Calculated properties

Within AM05, CoGe2 (cobalt digermanide) [#64] ((001) biaxial strain, ε = +0.5%) is found to have a density of states within about 0.4 eV of the Fermi level of 0.420 states/eV per atom.

Ba2ScNbO6 [P4/mmm] (P4/mmm order with 67% unlike pairs) was studied in PBE (remark: doubtful: it includes the strain energy of another functional's geometry), where its energy relative to the Fm-3m order equals 19.14 meV/atom.